First-principles data

| formula | symmetry | method | average DOS within approximately ±0.2 eV of the Fermi level [states/eV per atom] |
|---|---|---|---|
| ZrTaNbSi6 | P2 | r2SCAN meta-GGA | 0.210 |